## TiNi4Rh in F-43m
r2SCAN results
computed band gap Eg: 0.00 eV

## LiP (lithium monophosphide) in P212121
r2SCAN results
energy separation ΔE to the next valence band: 0.67 eV